| formula | space group | system | method | DOS within ~0.2 eV of EF [states/eV per atom] | spin polarization around the Fermi energy [%] | maximum site-projected spin moment [Bohr magnetons] |
|---|---|---|---|---|---|---|
| PdPt4Co(110) surface | P4/mmm, #123 | 3.8 Å film | r²SCAN | 1.273 | -23.27 | 2.310 |